DFT results

1. Ca-terminated CaTiO3 (010) with a Ta (110) overlayer: r2SCAN+rVV10 with HSE06 band edges Φ_Bn 0.18 eV
2. VIr3/β-Ga2O3 (100) Schottky contact: DFT (r2SCAN) specific interfacial energy 2.74 J/m^2
3. Ta3Sn/ZnS (110) Schottky contact: r2SCAN with HSE06 band edges (remark: this method failed its lab check) Φ_Bn 1.39 eV, Φ_Bp 1.97 eV
4. Si-terminated La2SiO5 (010) with an Ag (001) overlayer: r2SCAN+rVV10 with HSE06 band edges Φ_Bn 2.16 eV